O vacancy in Li2O in Fm-3m was studied in DD-RSH-CAM (remark: further charges may be stable), where its (+/2+) charge transition level above the VBM equals 3.77 eV, its (+/2+) charge transition level below the CBM equals 5.35 eV, its (0/+) charge transition level above the VBM equals 5.38 eV and its (0/+) charge transition level below the CBM equals 3.74 eV.
The Ba_Cs defect in CsCdAsSe3 in P21/c was studied in hybrid DFT (HSE06), where its (-/+) charge transition level above the VBM equals 1.63 eV and its (-/+) charge transition level below the CBM equals 1.20 eV.
Within DD-RSH-CAM, the Nb_Ga defect in GaNbO4 in C2/m (remark: further charges may be stable) is found to have a (+/2+) charge transition level above the VBM of 4.47 eV, a (+/2+) charge transition level below the CBM of 2.03 eV, a (0/+) charge transition level above the VBM of 5.14 eV, a (0/+) charge transition level below the CBM of 1.37 eV, a (-/0) charge transition level above the VBM of 5.60 eV and a (-/0) charge transition level below the CBM of 0.90 eV.
Within r2SCAN with HSE06 band edges, Cu vacancy in Ca3Cu2Zn2As4 in P-3m1 (remark: Its formation energy is below zero at every Fermi level, so either the crystal takes up this defect in bulk, or a competing phase that would limit it isn't listed) is found to have a (-/0) charge transition level above the VBM of 0.01 eV and a (-/0) charge transition level below the CBM of 0.66 eV.